Calculated properties

With HISS, we obtain for LiTe2S [Cm] a V/N of 26.4 Å3/atom.